Calculated properties

According to r²SCAN with HSE06 band edges, largely disordered La3Ni deposited on a-Al2O3, with 4.5 O/nm² at the interface (remark: a learned potential made the glass; doubtful) has a hole barrier of 5.338 eV. At the r²SCAN with HSE06 band edges level, MoSc deposited on a-Al2O3 (remark: a learned potential made the glass; doubtful) shows a hole barrier of 4.824 eV. At the r²SCAN with hybrid band edges level, amorphous Al0.9Ta0.1O1.6 on 4H-SiC (remark: a learned potential made the glass) shows a hole barrier of 2.839 eV. According to r²SCAN+rVV10 with HSE06 band edges, 1L-BiOI in contact with Nb2CS2 (remark: this method failed a lab check: a barrier's change between two contacts, against spectra) has a hole barrier of 1.171 eV. According to r²SCAN with HSE06 band edges, crystalline TaZrN2 deposited on a-HfO2, with 2 O/nm² at the interface (remark: a learned potential made the glass; doubtful) has a hole barrier of 2.799 eV. At the r²SCAN with hybrid band edges level, amorphous NbTbO4 on GaN (remark: a learned potential made the glass; 4f levels left out) shows a hole barrier of 1.337 eV. According to r²SCAN with HSE06 band edges, AlW on amorphous Al2O3 (remark: a learned potential made the glass; doubtful) has a hole barrier of 4.643 eV. At the r²SCAN with HSE06 band edges level, Sc deposited on a-SiO2 (remark: a learned potential made the glass; doubtful) shows a hole barrier of 5.935 eV. At the r²SCAN with HSE06 band edges level, TcSi deposited on a-Al2O3 (remark: a learned potential made the glass; doubtful) shows a hole barrier of 4.059 eV. At the r²SCAN with HSE06 band edges level, Sn3W deposited on a-SiO2 (remark: a learned potential made the glass; doubtful) shows a hole barrier of 5.001 eV. According to r²SCAN with HSE06 band edges, crystalline MoNbN2 deposited on a-Al2O3, with 4.5 O/nm² at the interface (remark: a learned potential made the glass; doubtful) has a hole barrier of 2.944 eV. According to r²SCAN with HSE06 band edges, crystalline V deposited on a-Al2O3 (remark: a learned potential made the glass; doubtful) has a hole barrier of 4.58 eV. According to r²SCAN with HSE06 band edges, CaIr deposited on a-SiO2 (remark: a learned potential made the glass; doubtful) has a hole barrier of 6.184 eV. At the r²SCAN with hybrid band edges level, the a-Ta0.8Nb0.2O2.5/GaN interface (remark: a learned potential made the glass) shows a hole barrier of 1.228 eV. According to r²SCAN with HSE06 band edges, La3Nb deposited on a-SiO2 (remark: a learned potential made the glass; doubtful) has a hole barrier of 6.144 eV. At the r²SCAN with HSE06 band edges level, La3Si deposited on a-HfO2 (remark: a learned potential made the glass; doubtful) shows a hole barrier of 4.627 eV. At the r²SCAN with HSE06 band edges level, crystalline Zr3HfC4 on amorphous Al2O3 with 7 O/nm² between them (remark: a learned potential made the glass; doubtful) shows a hole barrier of 4.363 eV. According to r²SCAN with HSE06 band edges, AlNi deposited on a-HfSiO4 (remark: a learned potential made the glass; doubtful) has a hole barrier of 4.662 eV. At the r²SCAN with HSE06 band edges level, largely disordered Ba deposited on a-Al2O3, with 7 O/nm² at the interface (remark: a learned potential made the glass; doubtful) shows a hole barrier of 5.309 eV. At the r²SCAN with HSE06 band edges level, Bi3Ta deposited on a-HfSiO4 (remark: a learned potential made the glass; doubtful) shows a hole barrier of 4.319 eV. At the r²SCAN with HSE06 band edges level, crystalline Mo3NbN4 on amorphous Al2O3 with 4.5 O/nm² between them (remark: a learned potential made the glass; doubtful) shows a hole barrier of 3.069 eV. According to r²SCAN with HSE06 band edges, NbSr deposited on a-ZrO2 (remark: a learned potential made the glass; doubtful) has a hole barrier of 4.401 eV. According to r²SCAN with HSE06 band edges, LuTc deposited on a-SiO2 (remark: a learned potential made the glass; doubtful) has a hole barrier of 5.797 eV. At the r²SCAN with hybrid band edges level, the a-Ti0.8Y0.2O1.63N0.18/4H-SiC interface (remark: a learned potential made the glass) shows a hole barrier of 1.326 eV.